First-principles data

crystal & space group & system & method & remark & result \\
\hline
Tl2SnCd2Te4 & C2/m, No. 12 & fixed Tl2SnZn2Te4 cell & DFT-PBEsol & - & lowest zone-center optical phonon frequency (negative if imaginary) 34.51 cm-1 \\
KAuF4 & I4/mcm & - & DFT-HSE06 & without LO-TO splitting & highest phonon wavenumber at q = 0 (without LO–TO splitting) 597 cm-1 \\
BaYbB2O6 & R-3, No. 148 & - & SevenNet-0 (machine-learned potential) & - & elastic stiffness constant C44 16.21 GPa; Poisson's ratio νH in the Hill approximation 0.362; isotropic aggregate VP 3.958 km/s; transverse acoustic velocity vT in polycrystalline form 1.839 km/s; Debye temperature derived from elastic moduli 249.6 K \\
ScMgAlO4 & R3m, No. 160 & - & DFT-PBEsol & - & volume 11 Å3/atom \\